Simulation summary

When HoPS4 (I41/acd) (temperature: 300 K) is calculated with r2SCAN meta-GGA, the frequency at 50% cumulative lattice thermal conductivity is 29 1/cm and the frequency at 90% cumulative lattice thermal conductivity is 62 1/cm.

We ran r2SCAN meta-GGA on AlBaH5 (Pna21) (temperature: 300 K) and found that its frequency at 50% cumulative lattice thermal conductivity is 47 1/cm and its frequency at 90% cumulative lattice thermal conductivity is 173 1/cm.